When manganese vanadium selenide (MnV3Se8) in P63mc is calculated with r2SCAN meta-GGA, the average volume per atom is 21.4 Å³ per atom.
We ran r2SCAN meta-GGA on Sc5CSe5 in C2/m and found that its bandwidth of hyperbolic dispersion is 0.04 eV and its interband ε2 averaged over 800–2500 nm is 1.3.
We ran r2SCAN meta-GGA on RhSi3P2 in P1 and found that its K/G is 1.47, its vl is 7.67 km s⁻¹, its speed of sound (transverse waves) is 4.58 km s⁻¹, its Debye sound velocity vD is 5.07 km s⁻¹, its Debye temperature θD is 591 K and its glass limit of κ_lat is 1.4 W/(m·K).
When intermetallic MnPdCuAu in I-4m2 is calculated with r2SCAN meta-GGA, the shear elastic modulus is 56.1 GPa, the Young's modulus E is 150 GPa, the Poisson coefficient is 0.34, the density ρ is 12 g/cm³, the inverse volume compressibility is 151 GPa and the universal anisotropy factor AU is 0.72.
When C13H12ClN3O3 in Cc is calculated with HSE06 hybrid DFT, the computed E_gap is 3.30 eV.
When manganese iron silicide (MnFe6Si) in Cmmm is calculated with r2SCAN meta-GGA, the avg. Bader vol. (Mn) is 11.0 Å^3, the avg. Bader vol. (Fe) is 11.4 Å^3 and the avg. Bader vol. (Si) is 13.4 Å^3.
We ran r2SCAN meta-GGA on intermetallic Cu2PdIn in F-43m and found that its partial DOS of Cu 3d states at EF per eV and Cu atom is 0.10, its partial DOS of Pd 4d states at EF per eV and Pd atom is 0.23, its partial DOS of In 5s states at EF per eV and In atom is 0.085 and its partial DOS of In 5p states at EF per eV and In atom is 0.48.
When La6Bi2As3Te in C2/m is calculated with r2SCAN+rVV10, the DOS at the Fermi level is 0.23 per eV per atom.